[DFT-HSE06] K2NaYCl6 in R-3, +1.5% biaxial strain in the (0001) plane: calculated smallest valence-to-conduction band gap at the same k-point = 6.610 eV, optical transition energy (median) = 11.11 eV, elastic strain energy = 1.224 meV per atom, average in-plane stress (tensile positive) = 0.515 GPa
[r2SCAN+rVV10] C₆H₁₁NO₅ in P1: calculated smallest valence-to-conduction band gap at the same k-point = 5.395 eV
[DFT-HSE06] CuGa4AlTe8 in P-42m, +1.5% uniaxial strain along [001]: calculated smallest valence-to-conduction band gap at the same k-point = 1.092 eV, optical transition energy (median) = 4.774 eV
[DFT-HSE06] Al3BAs3Sb in Amm2: calculated smallest valence-to-conduction band gap at the same k-point = 1.437 eV